Calculated properties

A Ga atom (bonded to 4 O; 3.85 Å from the defect) at an O vacancy (charge +2; the missing O was bonded to 2 Ga and 1 Zn; nearest metals Ga at 1.9 Å, Ga at 2.0 Å, Zn at 2.7 Å, Zn at 2.8 Å and Zn at 3.2 Å) in a-InGaZnO4 (cooling rate 3 K/ps) was studied in LAK on r2SCAN geometries (remark: such values missed their lab check; a learned potential made the glass), where its ⁷¹Ga QCC (C_Q) equals -17.2 MHz.